Calculated properties

1. O-site vacancy in 5:1 In:Sb amorphous oxide (cation atomic ratio), 10 sampled sites that can trap electrons, Fermi level at the conduction band minimum: r²SCAN (remark: a learned potential made the glass; not checked against measurements) percentage of sites favoring the +2 charge state energetically 100 %
2. an O vacancy in amorphous In-Si-Zn oxide (In:Si:Zn = 3:1:2), 19 sampled sites that can trap electrons, Fermi level at the conduction band minimum: HSE06 (relaxed in HSE06) (remark: a learned potential made the glass; not checked against measurements) percentage of sites favoring the +2 charge state energetically 58 %, percentage of sites favoring the 0 charge state energetically 42 %
3. amorphous SnO₂ with an O vacancy, 20 sampled sites that can trap electrons, Fermi level at the conduction band minimum: HSE06 (relaxed in HSE06) (remark: a learned potential made the glass; not checked against measurements) percentage of sites favoring the +2 charge state energetically 90 %, percentage of sites favoring the 0 charge state energetically 10 %
4. an O vacancy in amorphous In-Ga-Sn oxide (In:Ga:Sn = 4:1:1), 22 sampled sites that can trap electrons, Fermi level at the conduction band minimum: r²SCAN (remark: a learned potential made the glass; not checked against measurements) percentage of sites favoring the +2 charge state energetically 91 %, percentage of sites favoring the 0 charge state energetically 9 %